Simulation summary

compound, theory, remark, W-C distance in the transition state (breaking bond) [Å], C-H distance in the transition state (forming bond) [Å], magnitude of the transition state's imaginary frequency (rigid slab) [cm-1], net Bader charge on the adsorbate in the transition state [e], zero-point correction to the forward barrier [eV]
the reaction WO(C2H5)Cl3* + H* → WOCl3* + C2H6* on W(110), rev-vdW-DF2, "a lower path, on which other bonds change too, may exist; the barrier may be far too high, as the path may not begin at the reactant's lowest pose", 2.40, 1.34, 464, -1.99, 0.01